an isolated pair of neutral Ge and Hf atoms, lowest electronic state found, spin-unrestricted by scalar-relativistic ωB97M-V (remark: unlike r2SCAN's) => net number of unpaired spins at a separation of 1.3 Å 0.00, net number of unpaired spins at a separation of 2.2 Å 2
single gas-phase pair of neutral Ne and Na atoms, lowest-energy spin-unrestricted solution found by scalar-relativistic ωB97M-V (remark: unlike r2SCAN's) => net number of unpaired spins at a separation of 0.1 Å 1, net number of unpaired spins at a separation of 0.45 Å 1, net number of unpaired spins at a separation of 0.5 Å 1
single gas-phase pair of neutral Ge and Re atoms, lowest-energy spin-unrestricted solution found by scalar-relativistic ωB97M-V (remark: unlike r2SCAN's) => net number of unpaired spins at a separation of 1.3 Å 1
single gas-phase pair of neutral Br and Zr atoms, lowest-energy spin-unrestricted solution found by scalar-relativistic PBE0 (remark: unlike r2SCAN's) => net number of unpaired spins at a separation of 0.45 Å 1, net number of unpaired spins at a separation of 2.2 Å 3
single gas-phase pair of neutral Be and Lu atoms, lowest-energy spin-unrestricted solution found by scalar-relativistic r²SCAN (remark: spin-contaminated, so the true ground state's may differ) => net number of unpaired spins at a separation of 2.4 Å 1
single gas-phase pair of neutral Co and Br atoms, lowest-energy spin-unrestricted solution found by scalar-relativistic r²SCAN => net number of unpaired spins at a separation of 0.6 Å 0.00, net number of unpaired spins at a separation of 0.7 Å 0.00, net number of unpaired spins at a separation of 0.8 Å 0.00, net number of unpaired spins at a separation of 0.9 Å 0.00, net number of unpaired spins at a separation of 1 Å 2, net number of unpaired spins at a separation of 1.1 Å 2
single gas-phase pair of neutral Cl and Ar atoms, lowest-energy spin-unrestricted solution found by scalar-relativistic r²SCAN => net number of unpaired spins at a separation of 2.8 Å 1, net number of unpaired spins at a separation of 3 Å 1
single gas-phase pair of neutral Sc and Sr atoms, lowest-energy spin-unrestricted solution found by scalar-relativistic CCSD(T) (remark: less sure, as one determinant describes the pair poorly; unlike r2SCAN's) => net number of unpaired spins at a separation of 2.8 Å 3